DFT results

| crystal | space group | case | theory | remark | result |
|---|---|---|---|---|---|
| Cr2PdTe6 | P-31m | - | PBEsol+SOC | - | density of states within about 0.2 eV of the Fermi level 0.442 states/eV per atom; largest spin moment on one atom 2.663 μB; largest orbital moment on one atom, in size 0.012 μB |
| Sc4Ag2MgAl | R-3m | +2.25% uniaxial strain along [11-20] | OFR2 | - | density of states within about 0.2 eV of the Fermi level 0.909 states/eV per atom |
| ZrSi (zirconium monosilicide) | Cmmm | - | optB88-vdW | - | density of states within about 0.2 eV of the Fermi level 0.453 states/eV per atom; mean Fermi velocity 4.414 10⁵ m/s |
| WMo3 | P21/m | - | rSCAN | - | density of states within about 0.2 eV of the Fermi level 0.801 states/eV per atom |
| CoNiAl2 | Amm2 | - | GGA-PBEsol | - | density of states within about 0.2 eV of the Fermi level 0.452 states/eV per atom; mean Fermi velocity 4.329 10⁵ m/s |
| SrPd2AsP3 | Imm2 | under biaxial strain of +0.8% in the (010) plane | GGA-PBEsol | - | density of states within about 0.2 eV of the Fermi level 0.217 states/eV per atom; energy relative to the unstrained cell 1.440 meV/atom; mean in-plane stress, positive in tension 1.353 GPa |
| 1T-NbTe2 | P-3m1 | - | rVV10 | - | density of states within about 0.2 eV of the Fermi level 0.708 states/eV per atom; mean Fermi velocity 4.148 10⁵ m/s |
| Ta7Ni | Pm-3 | - | vdW-DF-cx | - | density of states within about 0.2 eV of the Fermi level 1.233 states/eV per atom |
| Pt (platinum) | Im-3m | - | HSE03 | - | density of states within about 0.2 eV of the Fermi level 0.768 states/eV per atom; mean Fermi velocity 8.613 10⁵ m/s |
| La3O | P6322 | on the lattice of Y3O | optPBE-vdW | - | density of states within about 0.2 eV of the Fermi level 1.178 states/eV per atom |
| NpRh2Si2 | I4/mmm | - | OFR2 | - | density of states within about 0.2 eV of the Fermi level 1.043 states/eV per atom; spin polarisation near the Fermi level 55.30 %; largest spin moment on one atom 3.640 μB |
| Pd2Se3 | R-3m | 3 GPa | r²SCAN | - | density of states within about 0.2 eV of the Fermi level 0.505 states/eV per atom |
| Al5SiS4 | I4/m | - | GGA-PBEsol | - | density of states within about 0.2 eV of the Fermi level 0.254 states/eV per atom |
| Co2AgCu3 | P4/mmm | - | AM05 | - | density of states within about 0.2 eV of the Fermi level 0.952 states/eV per atom; spin polarisation near the Fermi level -70.32 %; largest spin moment on one atom 1.653 μB |
| TiCu2 | Cmcm | - | rVV10 | - | density of states within about 0.2 eV of the Fermi level 0.869 states/eV per atom; spin polarisation near the Fermi level 13.12 %; largest spin moment on one atom 0.512 μB |
| DyHgPb | F-43m | - | GGA-PBEsol | - | density of states within about 0.2 eV of the Fermi level 3.058 states/eV per atom; mean Fermi velocity 0.871 10⁵ m/s; spin polarisation near the Fermi level -85.38 %; largest spin moment on one atom 4.495 μB |
| Ti2InN MAX phase | - | under biaxial strain of -1.5% in the (0001) plane | LDA | - | density of states within about 0.2 eV of the Fermi level 0.472 states/eV per atom |
| Cu2Te (copper(I) telluride) | Cmcm | under biaxial strain of +2% in the (010) plane | rVV10 | - | density of states within about 0.2 eV of the Fermi level 0.442 states/eV per atom; energy relative to the unstrained cell 1.724 meV/atom; mean in-plane stress, positive in tension 0.673 GPa |
| Y2OsNiGe4 | Amm2 | - | LDA | - | density of states within about 0.2 eV of the Fermi level 0.539 states/eV per atom |
| LaCoAl6 | P4/mmm | - | r²SCAN | - | density of states within about 0.2 eV of the Fermi level 0.395 states/eV per atom; shear modulus (Hill average) 56.92 GPa; Young's modulus (Hill average) 141.4 GPa; elastic constant C11 163.1 GPa; elastic constant C12 50.45 GPa; elastic constant C13 57.18 GPa |
| CrNi5P | P4/mmm | - | OFR2 | - | density of states within about 0.2 eV of the Fermi level 0.830 states/eV per atom; spin polarisation near the Fermi level 78.38 %; largest spin moment on one atom 2.574 μB |
| CoNi2Ga | P4/mmm | - | HSE | - | density of states within about 0.2 eV of the Fermi level 0.323 states/eV per atom; spin polarisation near the Fermi level -18.01 %; largest spin moment on one atom 2.064 μB |
| ScVIr6 | P4/mmm | shear strain of +1.5% between the [100] and [001] directions | r²SCAN | - | density of states within about 0.2 eV of the Fermi level 0.727 states/eV per atom; energy relative to the unstrained cell 2.397 meV/atom; shear stress 3.512 GPa |
| Y4Co3Zn | Pmm2 | +0.5% biaxial strain in the (010) plane | r²SCAN | doubtful: it relaxed to a cell whose proportions differ from the given one's by over 8% | density of states within about 0.2 eV of the Fermi level 0.690 states/eV per atom; spin polarisation near the Fermi level -24.94 %; largest spin moment on one atom 1.594 μB; energy relative to the unstrained cell 0.339 meV/atom; mean in-plane stress, positive in tension 0.465 GPa |
| YMnTiSn2 | I-4m2 | - | GGA-PBEsol | doubtful | density of states within about 0.2 eV of the Fermi level 0.659 states/eV per atom; spin polarisation near the Fermi level -9.86 %; largest spin moment on one atom 2.642 μB |
| AlB2 (aluminum diboride) | P6/mmm | shear strain of +3.6% between the [11-20] and [1-100] directions | TPSS | - | density of states within about 0.2 eV of the Fermi level 0.123 states/eV per atom |
| MnIrZn4 | Immm | - | HSE | not the ground state | density of states within about 0.2 eV of the Fermi level 0.169 states/eV per atom; spin polarisation near the Fermi level 27.00 %; largest spin moment on one atom 4.295 μB |
| Sc2Cr2CSi2 | C2/m | ε_[001] = +3%, uniaxial | r²SCAN | - | density of states within about 0.2 eV of the Fermi level 0.351 states/eV per atom; energy relative to the unstrained cell 6.478 meV/atom; uniaxial stress, positive in tension 4.870 GPa |
| Ta3Ru3AgAl | Pmm2 | with the lattice vectors of Mo3Ru3AgAl | GGA-PBEsol | - | density of states within about 0.2 eV of the Fermi level 0.697 states/eV per atom; shear modulus (Hill average) 100.5 GPa; Young's modulus (Hill average) 270.0 GPa; Poisson's ratio (Hill average) 0.344; longitudinal speed of sound in a polycrystal 5.510 km/s; transverse speed of sound in a polycrystal 2.689 km/s |
| CoCuAuAgSn4 | Cm | - | HISS | - | density of states within about 0.2 eV of the Fermi level 0.235 states/eV per atom; spin polarisation near the Fermi level 0.84 %; largest spin moment on one atom 1.617 μB |
| Zn2GeVP4 | I-4 | - | r²SCAN | - | density of states within about 0.2 eV of the Fermi level 0.163 states/eV per atom; spin polarisation near the Fermi level 100 %; largest spin moment on one atom 1.101 μB |
| C2Si3 | Imma | 3 GPa | LAK | - | density of states within about 0.2 eV of the Fermi level 0.160 states/eV per atom |